- amorphous Al2O3 with 7.2 OH per nm², Al atom (bonded to 3 Cl, and to O of the surface) of intact adsorbed AlCl3, coverage 0.90 per nm²: r2SCAN ΔSCF on r2SCAN+rVV10 geometries (remark: not checked against measurements; one small patch, and a learned potential made the glass; the surface is metastable, as it has a lower form; a bond of the surface opens) Al 2p3/2 binding energy shift relative to Al bonded to 3 Cl in gas-phase AlCl₃ -2.60 eV, initial-state contribution to the Al 2p3/2 core-level shift relative to Al bonded to 3 Cl in gas-phase AlCl₃ -1.71 eV, final-state effect on the Al 2p3/2 core-electron binding energy shift from Al bonded to 3 Cl in gaseous AlCl₃ -0.89 eV